θ-MnN [I4/mmm], Cu substituting for Mn, 1 in 16; HSEsol; net spin magnetic moment per cell 5.106 μB; largest local magnetic moment (spin contribution) 3.649 μB
(101) Cr4 V5 Zn1 surface [P4/mmm], 5.7 Å film; PBEsol; surface energy γ 3.19 J/m2
Hf8B3C5 [I4/mmm]; r2SCAN; electronic DOS in a window of about ±0.4 eV centered on the Fermi energy 0.312 states/eV per atom
(100) Nb5 Ta1 W2 surface [I4/mmm], 6.9 Å film; r2SCAN; electronic DOS in a window of about ±0.2 eV centered on the Fermi energy 1.105 states/eV per atom